DFT results

Crystal & Case & Functional & Remark & Harmonic ΔG$_{ads}$ at 200 °C, 10 Pa [eV] & Harmonic ΔG$_{ads}$ at 300 °C, 10 Pa [eV] & Harmonic ΔG$_{ads}$ at 400 °C, 10 Pa [eV] \\
\hline
HF/Cu(111) & - & r2SCAN+rVV10//rev-vdW-DF2 & the same calculation in rev-vdW-DF2 missed its lab check on binding energies & 0.67 & 0.84 & 1.01 \\
(CH3)2NNH2 adsorbed on Ir(111) & - & optB88-vdW//rev-vdW-DF2 & the same calculation in rev-vdW-DF2 missed its lab check on binding energies & -0.40 & -0.11 & 0.16 \\
Ti(N(CH3)2)3Cp adsorbed on Al-terminated Al3Ti(110) & - & optB88-vdW//rev-vdW-DF2 & the same calculation in rev-vdW-DF2 missed its lab check on binding energies & 0.42 & 0.74 & 1.07 \\
CH$_3$CCH/MoSi$_2$(10$\bar{1}$1) (hexagonal phase, Si termination) & - & optB88-vdW//rev-vdW-DF2 & the same calculation in rev-vdW-DF2 missed its lab check on binding energies & -1.18 & -0.90 & -0.62 \\
Sc(acac)3 adsorbed on Sc/Si-terminated ScSi(010) (axes c < a < b) & acac: acetylacetonate & r2SCAN+rVV10//rev-vdW-DF2 & the same calculation in rev-vdW-DF2 missed its lab check on binding energies; the program warned about an electronic state & -3.91 & -3.53 & -3.16 \\
H$_2$ adsorbed on the Al/Co termination of CoAl(110) & - & optB88-vdW//rev-vdW-DF2 & the same calculation in rev-vdW-DF2 missed its lab check on binding energies; some starts fell apart, so it may be short-lived & 0.63 & 0.76 & 0.89 \\
Al(CH3)2F adsorbed on Mo(110) & - & rev-vdW-DF2 & this method missed its lab check on binding energies; a pose with a barely broken bond is lower; some starts fell apart, so it may be short-lived & -0.39 & -0.11 & 0.16 \\
SiH3Cl adsorbed on Ru/Si-terminated CsCl-type RuSi(110) & - & optB88-vdW//rev-vdW-DF2 & the same calculation in rev-vdW-DF2 missed its lab check on binding energies; some starts fell apart, so it may be short-lived & -0.29 & -0.05 & 0.20 \\